ωB97X-D3(BJ) run on intermediate of the gas-phase ligand exchange NbF5 + Al(N(CH3)2)3 → Nb(N(CH3)2)F4 + Al(N(CH3)2)2F, spin multiplicity 1, containing both the breaking and the forming bonds finished: Nb-F distance (bond that the reaction breaks) = 2.10 Å, Nb-F Mayer bond order (bond that the reaction breaks) = 0.39, Al-N distance (bond that the reaction breaks) = 1.98 Å, Al-N Mayer bond order (bond that the reaction breaks) = 0.55, Nb-N distance (bond that the reaction forms) = 2.17 Å, Nb-N Mayer bond order (bond that the reaction forms) = 0.64